Simulation summary

r2SCAN+D3(BJ) run on NbMoSe₄ (R3m, rhombohedral), under 2 GPa finished: volume = 20.3 Å3/atom
DFT-PBEsol run on AuGaS₂ (P4₂/m, tetragonal), at the lattice parameters of AuAlS₂ (remark: doubtful: it relaxed to a cell whose proportions differ from the given one's by over 8%) finished: shear modulus (VRH average) = 7.59 GPa, VRH-averaged elastic modulus E = 19.49 GPa, elastic tensor component C11 = 18.37 GPa, elastic tensor component C12 = 4.61 GPa, elastic tensor component C13 = 12.06 GPa
SevenNet-0 (machine-learned potential) run on Li₂PbNb₂O₇ (I4/mmm, tetragonal) finished: ΔEf = -2.28 eV atom⁻¹
DFT-PBEsol run on Y₂Ga₃ (Cmcm, orthorhombic) finished: DOS within ~0.2 eV of EF = 0.622 states/eV per atom, shear modulus (VRH average) = 53.29 GPa, VRH-averaged elastic modulus E = 129.9 GPa, VRH Poisson's ratio = 0.219, speed of sound (longitudinal, polycrystalline) = 4.973 km/s, aggregate shear-wave velocity VS = 2.983 km/s
PET-MAD-S 1.6+D3(BJ) (machine-learned potential) run on BeO (P42/mnm), +3% biaxial strain in the (100) plane finished: ΔE vs. the undeformed cell = 16.59 meV per atom, mean biaxial stress (tension positive) = 12.33 GPa
HSE06+BSE run on C₄Cl₆ (C2/m, monoclinic) finished: EB of the lowest-lying direct exciton = 2.412 eV, spectral position of the lowest-energy bright exciton = 3.997 eV, refractive index n at 589 nm with electron-hole interaction = 1.768
DFT-PBEsol run on Cd₃Zn₃SSe₅ (P3m1, trigonal) finished: electron band mass = 0.08 mₑ
DFT-PBEsol run on Rb₂PbTe₂ (Ibam, orthorhombic), under biaxial strain of +0.75% in the (001) plane finished: volume = 45.9 Å3/atom
HSE12s run on ScGa₃C₃ (P6₃/mmc, hexagonal) finished: computed min. direct gap = 2.590 eV, direction-averaged hole mass mh (harmonic mean) = 0.368 mₑ
r2SCAN+rVV10 run on FrKMnF5 (Pmmm) (remark: doubtful) finished: direction-averaged hole mass mh (harmonic mean) = 2.580 mₑ
DFT (LDA) run on H8TiN2F6 (P-3m1) finished: computed band gap Eg = 4.99 eV
r2SCAN+rVV10 run on Ba₂MgZnN (P4/mmm, tetragonal) finished: volume = 27.1 Å3/atom